{"formula": "SnSc2Se3S", "sg": "Cm", "xc": "r²SCAN+SOC", "formation energy [eV per atom]": -1.54}
{"formula": "Zn3Cd3S2Se4", "sg": "P3m1", "xc": "DFT-PBEsol", "average volume per atom [A^3/atom]": 24.0}